Formula  Case  Theory  Remark  ⁹¹Zr quadrupole coupling constant CQ [MHz]
monoclinic zirconia  chlorine-on-oxygen substitution paired with an yttrium-on-zirconium substitution, charge -1, spin 1/2, on the O site with 3 Zr at a mean 2.09 Å, about C1 symmetry, nucleus: Zr with 6 O at 2.09 to 2.29 Å and 1 Cl at 2.46 Å, with the most spin  PBEsol on HSE06 geometries  not checked against measurements  -25.7